With DFT (r2SCAN), we obtain for a (100)-oriented surface of Fe7Co intermetallic (Im-3m) an E_surf of 2.54 J/m^2.
Calculations on PbTiO4 (lead titanium oxide) (I41/a) with r2SCAN+rVV10 yield a crystallographic density Dx of 7.73 g/cc, an energy above the convex hull of competing phases of 80 meV per atom and a cohesive energy of 5.36 eV per atom.